| Formula | Symmetry | Functional | Mean Bader charge (Ba) [e] | Mean Bader charge (Ni) [e] | Mean Bader charge (Pd) [e] | Mean Bader charge (As) [e] |
|---|---|---|---|---|---|---|
| tetragonal As2 Ba1 Ni1 Pd1 | I-4m2 | DFT-r2SCAN | 1.33 | 0.08 | -0.32 | -0.55 |